DFT results

* H-covered Ge(111) with one adatom bound to each topmost Ge, etch step (*Ge)GeCl3 + HF(g) → *GeH + GeCl3F(g) (HF breaking the last Ge-Ge back bond), 1.25 nm² slab model: r²SCAN+rVV10 difference in outward supercell dipole between the transition state and the starting surface (TS minus surface) -0.07 e Å, partial atomic charge (Hirshfeld) of the reacting F in the transition structure -0.20 e, partial atomic charge (Hirshfeld) of the reacting H in the transition structure 0.01 e, change in supercell dipole along the outward surface normal, from the pre-reaction surface to the post-reaction surface free of gaseous products 0.45 e Å
* Cl-terminated Si0.5Ge0.5(100)-(2×1) with one Cl per dimer atom, etch step (*Ge)SiCl3 + *Ge-Cl → *Ge + *Ge + SiCl4(g) (SiCl4 leaving, with a neighbour's Cl; once the site has reacted with 2 Cl2), at the Si that starts bonded to Cl at 2.07, Cl at 2.07, Cl at 2.08, Cl at 2.68 and Ge at 2.55 Å, whose 2.55 Å bond breaks, 1.22 nm² cell: r²SCAN+rVV10 (remark: includes the strain of a crowded layer; one random arrangement of the alloy) difference in outward supercell dipole between the transition state and the starting surface (TS minus surface) 0.15 e Å, partial atomic charge (Hirshfeld) of the reacting Si in the transition structure 0.31 e, partial atomic charge (Hirshfeld) of the reacting Cl in the transition structure -0.01 e
* GaN(11-20) (clean surface), reaction PH3(g) → PH2* + H* (dissociative adsorption; PH2 goes to the Ga atom and H to the N atom) at two bonded surface atoms (bare Ga and bare N), lateral cell size 1.14 nm²: r²SCAN+rVV10 transition-state shift in the cell's outward dipole with respect to the surface before the reaction step 0.24 e Å, change in the cell's outward dipole with the products adsorbed, from the surface before the step -0.13 e Å
* amorphous Si3N4 with F and NH surface densities of 4.3 and 4.3 nm⁻², respectively, etch step (*N)3SiF + Cl(g) → (*N)2SiClF + *N• (Cl• breaking the Si-N back bond, from the Si side), r(Si–F) 1.58 Å, r(Si–N) 1.73, 1.77 and 1.80 Å in the initial state, scission of the 1.80 Å bond, 1.16 nm² cell: r²SCAN+rVV10 (remark: its edge-sharing tetrahedra may be unusually reactive; one patch of a glass that a learned potential made; one site of one small amorphous model; the surface is metastable, as it has a lower form) change in outward dipole moment per cell from the initial surface to the adsorbed products -0.10 e Å